Computed values

According to r2SCAN ΔSCF on r2SCAN+rVV10 geometries, a surface Mo atom (bonded to O and 10 Mo, and to Cl of the adsorbate; 1.1 Å below the adsorbate-free surface's top heavy atom; one of 2 alike) beside the adsorbed product of the step MoO2Cl2 → MoO2Cl* + Cl* on Mo(110) with one threefold-site O atom per two top-layer Mo atoms (2×1 periodicity) (coverage 0.89 per nm²) (remark: its lab check passed, but had no case like this; the product may have lower forms) has a Mo 3d5/2 binding energy (referenced to the Fermi level, calibrated to one measured line) of 228.09 eV, a binding energy offset of the molybdenum 3d5/2 photoemission peak from the substrate's own peak of 0.19 eV, a ΔBE_initial(Mo 3d5/2) vs. substrate peak of 0.34 eV and a final-state contribution to the Mo 3d5/2 core-level shift relative to the substrate peak of -0.15 eV.